Simulation summary

DFT (r2SCAN) predicts that the V_O^0 defect in Ba2CaO6Os (No. 225) has a net moment change per monovacancy (ΔM_vac) of 2 μ_B. DFT (r2SCAN) gives the (02-21) surface of Zn2Al3CrO8 (R-3m) (remark: may be polar) a specific surface energy of 1.94 J m⁻². DFT (r2SCAN) predicts that the Hg2S3Zn(3 1 0) surface (No. 36) has a specific surface energy of 0.29 J m⁻². revTPSS predicts that Ge2NiTb (No. 63) has an enthalpy of formation of -0.82 eV atom⁻¹. DFT (r2SCAN) gives the H_i defect in GaHf2In4 (No. 127) a single-atom hydrogen binding energy in the host of -0.11 eV, a partial atomic volume of a single added H atom of 0.9 Å^3 and a net cell magnetic moment change ΔM for one added H atom of 0.00 μ_B. DFT (PBEsol) gives CaRhO3 (Cmcm) a largest atom-resolved magnetic moment of 0.40 μ_B, a μ_0M of 0.00 T, an abs((N_↑ − N_↓)/(N_↑ + N_↓)) at E_F of 0.00 % and an energy change from FM to the most stable non-FM ordering of -4 meV per magnetic atom. DFT (r2SCAN) predicts that the V_O^0 defect in Ba3LaO4 (No. 166) has a net moment change per monovacancy (ΔM_vac) of 0.00 μ_B. DFT (r2SCAN) predicts that La4O2Si (No. 166) has a volume per atom of 24.2 Å³ per atom. r2SCAN+rVV10 gives Fe2O5Sr3 (No. 71) a bulk modulus of 113 GPa. hybrid DFT (HSE06) predicts that Ca(N3)2 (Fddd) has a valence band complexity factor N_v*K* from HSE06 of 2.3, a minimum effective mass of holes over all directions at the HSE06 level of 2.00 m₀, a largest eigenvalue of the HSE06 hole effective mass tensor of 41.9 m₀, a min[E_VB1(k) − E_VB2(k)] for the top two valence bands near the VBM (HSE06) of 0.00 eV, an assured hole Fermi surface complexity factor (HSE06) of 1.6 and an assured DOS mass m_d* for holes from HSE06 of 4.61 m₀. r2SCAN+rVV10 predicts that the Br6Na2Re(10-12) surface (No. 162) has a specific surface energy of 0.16 J m⁻². DFT (r2SCAN) gives MAB phase AlB2Mn2 an enthalpy of formation of -0.40 eV atom⁻¹. r2SCAN0 gives AsBa24O40Si7 (No. 119) (remark: the magnetic order is undecided) a magnetic moment of 0.01 μB per atom. DFT (r2SCAN) predicts that AsCr (No. 194) has a bulk modulus of 103 GPa. DFT (r2SCAN) predicts that Pd13Si2 (No. 2) has an elongation of the equilibrium crystal shape of 1.03, a flatness of the crystal's equilibrium form of 1.01, a Wulff area fraction of the main facet family of 15 %, a weighted surface energy γ̄ (Wulff shape) of 1.51 J m⁻², a formation energy of a 5 nm nanoparticle of -0.123 eV atom⁻¹ and an equilibrium crystal shape (ECS) sphericity Ψ of 0.95. the study of adsorption in HSE06+D4 (starting from r2SCAN's structures) predicts that the AgPS(1 0 0) surface (No. 62) has an E_ads(O) from HSE06+D4 of 0.79 eV, an E_ads(S) from HSE06+D4 of 0.44 eV and an E_ads(O) − E_ads(S) (HSE06+D4) of 0.341 eV.